DFT results

Compound  Space group  Case  Functional  Remark  Result
NiZrHf₂  P4/mmm, no. 123  cobalt at the nickel position (CoNi), 1 in 8  r²SCAN  -  substitution energy 0.35 eV
AlY₂  Pnma, no. 62  (001) surface plane, 9.4 Å film  mBEEF  doubtful: it includes the strain energy of another functional's geometry  surface energy 1.24 J/m²